Q: What does r²SCAN+U give for the (0001) surface of trigonal Ta2Mn4O9 [P-3c1]?
A: The surface formation energy is 0.9 J/m2.

Q: What does r2SCAN meta-GGA give for orthorhombic Co6Mn5Si [Immm]?
A: The volume per atom is 11 A^3/atom.

Q: What does r2SCAN meta-GGA give for orthorhombic Mo3Sc2Si4 [Pnma]?
A: The K_0 is 178 GPa.

Task: estimate the r2SCAN meta-GGA result for trigonal TaTiC2 [P-3m1].
Answer: volume per atom 11 A^3/atom